Calculated properties

Cl-covered Si0.5Ge0.5(001)-2×1, strained to the lattice of Si (−2.0%), reaction H2(g) + Cl* → H* + HCl(g) (exchange with a surface group; the two bonds swap partners) at a surface Si atom, 2.36 nm² cell by ωB97M-V//r2SCAN+rVV10 (remark: not checked against measurements; one random arrangement of the alloy) -> activation barrier (from the adsorbed state) 2.07 eV, transition-state energy (relative to the separated reactants) 2.02 eV, reverse barrier (from the adsorbed products) 1.48 eV
clean W(110) surface, reaction HfCp(NMe2)3 → Hf(C5H5)(NMe2)2* + NMe2* (HfCp(NMe2)3 = (cyclopentadienyl)tris(dimethylamido)hafnium) at a full inhibitor layer of butyl(dimethylamino)dimethylsilane (bound by SiMe2(nBu)(NMe2) → SiC8H20N* + ½ H2; 2.0 per nm²), less one molecule per cell,, in-plane cell area 1.48 nm², pressure of the gas 10 Pa by transition-state theory on rev-vdW-DF2//r2SCAN+rVV10 (remark: not checked against measurements; from a constrained structure, not a true saddle; the top may be a constrained point on the way into the layer; with estimated vibrations) -> log10 of the rate constant of the reaction from the adsorbed state in s⁻¹ (250 °C) 0.7